First-principles data

| Formula | Symmetry | Theory | Remark | E_form [eV per atom] | observed |
|---|---|---|---|---|---|
| monoclinic tantalum ruthenium oxide (TaRuO4) | P21/c | DFT (PBEsol) | - | -1.90 | - |
| orthorhombic strontium calcium zirconium oxide (SrCaZr2O6) | Cmmm | r2SCAN+D3(BJ)-ATM | - | -3.58 | - |
| tetragonal Al3Si6N11 | P4bm | PBE+rVV10L | doubtful: it includes the strain energy of another functional's geometry | -0.80 | - |
| orthorhombic scandium indium nitride (Sc3In2N5) | Immm | MACE-MPA-0 (machine-learned potential) | - | -1.04 | - |
| tetragonal strontium bismuth niobium oxide (Sr2BiNbO6) | P4/mmm | DFT (PBEsol) | - | -2.36 | - |
| monoclinic gallium aluminum nitride (GaAl2N3) | Cm | DFT (PBEsol) | - | -1.22 | - |
| SrBaZr2O6 | P4/mmm | MACE-MPA-0+D3(BJ) (machine-learned potential) | - | -3.45 | - |
| tetragonal Zr2V2GeSi | P4mm | optB88-vdW | doubtful: it includes the strain energy of another functional's geometry | -0.66 | - |
| rhombohedral Ti3V2CN4 | R-3m | DFT (PBEsol) | doubtful: it includes the strain energy of another functional's geometry | -1.55 | - |
| rhombohedral indium vanadium germanide (InVGe2) | R3m | r2SCAN meta-GGA | doubtful: it includes the strain energy of another functional's geometry | 0.33 | - |
| monoclinic Ge2BiSb3Se8 | Cm | vdW-DF2 | - | -0.32 | - |
| WC-type NbN | - | rSCAN | doubtful: it includes the strain energy of another functional's geometry | -1.37 | NbN (ε, hexagonal, P63/mmc): formation enthalpy -236.6 kJ/mol, or -1.226 eV/atom |
| orthorhombic AuIn4 intermetallic | Ccce | DFT-LDA | - | -0.11 | - |
| rhombohedral tantalum tungsten silicide (TaWSi2) | R-3m | PET-OMAD-S (machine-learned potential) | doubtful: it relaxed to a cell whose proportions differ from the given one's by over 8% | 0.21 | - |
| Al3B3N4P2 | P3m1 | rVV10 | doubtful: it includes the strain energy of another functional's geometry | -0.17 | - |
| LiAlTaP3 | Ama2 | DFT (PBE) | doubtful: it includes the strain energy of another functional's geometry | -0.35 | - |
| NiAs-type SnCu | - | rVV10 | - | -0.01 | - |
| tetragonal potassium copper tungsten nitride (KCuWN2) | P-4m2 | DFT (PBE) | - | 0.16 | - |
| cubic lithium tantalum telluride (Li3TaTe4) | Pm-3m | LAK | doubtful: it includes the strain energy of another functional's geometry | 0.48 | - |
| monoclinic Mg2STe | Cm | DFT (PBE) | - | -1.10 | - |
| monoclinic IrPd7Ge2Si6 | Pm | DFT (PBEsol) | doubtful: it includes the strain energy of another functional's geometry | -0.60 | - |
| trigonal Hf3CN2 | P-3m1 | DFT (PBEsol) | - | -1.70 | - |
| rhombohedral Pb2Hg6SeSTe6 | R3m | PET-OMat-S (machine-learned potential) | - | -0.16 | - |
| rhombohedral yttrium oxide (Y2O3) | R-3c | DFT (PBEsol) | doubtful: it includes the strain energy of another functional's geometry | -3.62 | Y2O3 (cubic, Ia-3): formation enthalpy -455.4 kcal/mol (298 K) |
| rhombohedral NaHgAs3O6 | R3 | DFT (PBEsol) | - | -1.13 | - |
| trigonal sodium lithium sulfide (NaLiS2) | P3m1 | PBE+D3(BJ)-ATM | - | -0.98 | - |
| GeSnO2 | P21/m | DFT-LDA | - | -1.32 | - |
| cubic MoMnCoAl intermetallic | P-43m | DFT (PBE) | - | -0.23 | - |
| trigonal indium scandium oxide (InScO3) | P3m1 | DFT (PBE) | - | -2.42 | - |
| monoclinic tantalum niobium phosphide (TaNbP2) | Pc | MACE-MPA-0 (machine-learned potential) | - | -0.92 | - |
| trigonal In2AsSb | P3m1 | DFT (PBE) | doubtful: it includes the strain energy of another functional's geometry | -0.15 | - |
| V2ZrSi2 | I4/mmm | DFT (PBEsol) | - | -0.67 | - |